Computed values

| compound | space group | case | theory | result |
|---|---|---|---|---|
| zinc-blende GaSb | F-43m | +2% biaxial strain in the (001) plane, other dimensions held | PBE | energy relative to the unstrained cell 6.871 meV/atom; mean in-plane stress, positive in tension 1.869 GPa |
| NbGe | Fm-3m, no. 225 | - | optB86b-vdW | elastic constant C44 21.50 GPa; Poisson's ratio (Hill average) 0.339; longitudinal speed of sound in a polycrystal 5.370 km/s; transverse speed of sound in a polycrystal 2.649 km/s; elastic Debye temperature 336.9 K |
| SnZrS₃Se | P3m1, no. 156 | (0001) biaxial strain, ε = +0.75% | HSE06@PBE | calculated smallest direct gap 2.070 eV |
| CdPbSe₂ | P4/mmm, no. 123 | - | PBEsol | elastic Debye temperature 210.9 K |